Calculations on Ti2Pd2Ag2InAl [P-4m2] with DFT-r2SCAN yield a log moment slope with log volume of 17.6 and a hydrostatic bulk modulus of 135 GPa.